- AgCuAl2 (space group R3m): LDA atomic volume 14.5 Å^3/atom